Calculated properties

wurtzite-derived Mg2PN3 | r2SCANh | formation enthalpy -1.14 eV atom⁻¹